First-principles data

HSE06 hybrid DFT gives a free-standing 2D crystal of In₂Sb₄Se₄Te₅ (remark: doubtful) an electron affinity of 4.71 eV.

r2SCAN+D3(BJ) gives a free-standing 2D crystal of monoclinic TeS₂ (C2, monoclinic) (2 layers) an electron affinity of 3.88 eV.

HSE06 hybrid DFT gives the (11-20) surface of BaAlSnH (P3m1) (9.1 Å film) an electron affinity of 3.16 eV.

rVV10 gives a sheet of KSnFI2 (P21/m) (1 layer) an electron affinity of 3.04 eV.

r2SCAN meta-GGA predicts that the (1 1 0) monoclinic PbSbO₂I surface (P2₁/m, monoclinic) (11.0 Å film) has an electron affinity of 3.39 eV.

r2SCAN meta-GGA predicts that the (0 1 0) orthorhombic ZnTiN₂ surface (Pna2₁, orthorhombic) (9.7 Å film) has an electron affinity of 2.48 eV.

HSE03+SOC predicts that the (112̄0) rhombohedral GaAl₃PSb₃ surface (R3m, rhombohedral) (4.2 Å film) (remark: doubtful: this k-mesh is coarse for a metal) has an electron affinity of 3.60 eV.

r2SCAN meta-GGA predicts that the (0 1 0) monoclinic Ga₂AlP₂Sb surface (Cm, monoclinic) (8.0 Å film) has an electron affinity of 4.08 eV.

HISS+SOC gives the (1 0 0) orthorhombic HfSnGe₂O₈ surface (Cmmm, orthorhombic) (9.7 Å film) an electron affinity of 6.23 eV.

r2SCAN meta-GGA gives the (1 0 0) tetragonal In₄GaAsSb₄ surface (I4̄m2, tetragonal) (4.5 Å film) an electron affinity of 3.94 eV.

TASK predicts that a free-standing 2D crystal of CoC₄N₂H₄Cl₂ has an electron affinity of 3.99 eV.

DFT (PBEsol) gives the (0 0 1) monoclinic WTiO₄ surface (P2₁, monoclinic) (15.2 Å film) an electron affinity of 5.87 eV.

TASK predicts that the (1 1 0) tetragonal KAgC₂ surface (P4/mmm, tetragonal) (9.0 Å film) has an electron affinity of 1.47 eV.

HISS predicts that the (0 1 0) monoclinic CuCdAlS₃ surface (Cm, monoclinic) (5.7 Å film) has an electron affinity of 3.70 eV.

DFT-LDA predicts that a sheet of In2TeSe (remark: doubtful) has an electron affinity of 4.89 eV.

DFT (PBEsol) gives the (1 0 0) orthorhombic CaNi₂O₅ surface (Pmmn, orthorhombic) (7.2 Å film) an electron affinity of 5.04 eV.

DFT-LDA gives a free-standing 2D crystal of AsP₅ (remark: doubtful) an electron affinity of 4.46 eV.

HISS predicts that the (112̄0) rhombohedral YScCSe surface (R3m, rhombohedral) (3.6 Å film) has an electron affinity of 2.15 eV.

HSE06 hybrid DFT predicts that the (1 1 0) monoclinic Ba₄SbBr₅ surface (C2/m, monoclinic) (19.0 Å film) has an electron affinity of 2.06 eV.

HSE06 hybrid DFT gives the (112̄0) rhombohedral ZnIn₄P₄S surface (R3m, rhombohedral) (6.2 Å film) an electron affinity of 4.33 eV.

r2SCAN+SOC predicts that the (0 1 0) monoclinic Cs₂Al₂P₂S surface (C2/m, monoclinic) (7.9 Å film) has an electron affinity of 1.89 eV.

DFT-LDA predicts that a sheet of Sn3S2Se4 (C2/m) (1 layer) has an electron affinity of 5.39 eV.

r2SCAN meta-GGA predicts that the (100) surface of Cs2SnCl3Br (I4mm) (13.7 Å film) has an electron affinity of 2.37 eV.

WC predicts that the (112̄0) trigonal Ba₂H₃I surface (P3̄m1, trigonal) (4.4 Å film) has an electron affinity of 1.47 eV.